Compound  System  Functional  Remark  Log10 of the rate constant of the reaction from the adsorbed state in s⁻¹ (250 °C)
amorphous HfO2 film surface with an areal OH density of 6.7/nm²  reaction acetone → C3H5O* + H* (as an enolate), 1.19 nm² supercell, gas pressure 10 Pa  transition-state theory on optB88-vdW//r2SCAN+rVV10  r2SCAN+rVV10 missed its lab check on sticking probabilities; one patch of a glass that a learned potential made; with estimated vibrations  3.6